| compound | space group | case | functional | theoretical band gap [eV] |
|---|---|---|---|---|
| MoSi2-type Ti$_{2}$Pd | I4/mmm | -1.5% [100] uniaxial strain | DFT-HSE06 | 0.00 |